When Ir1 Ti2 (No. 140) (using the Zr<sub>2</sub>Ir cell parameters) is calculated with PBEsol (remark: without LO-TO splitting), the top zone-centre optical mode is 223 cm⁻¹.
We ran MACE-MPA-0 (machine-learned potential) on Hg3 Mg2 S4 Te1 (No. 160) (remark: without LO-TO splitting) and found that its top zone-centre optical mode is 332 cm⁻¹.